Simulation summary

Calculations on Fe2CoPt2Ni (P4mm) with DFT (PBEsol) yield a volume of 12.5 Å^3/atom.

With DFT (r2SCAN), we obtain for GeSn2 (P3m1) a ΔE_f of 0.08 eV atom⁻¹.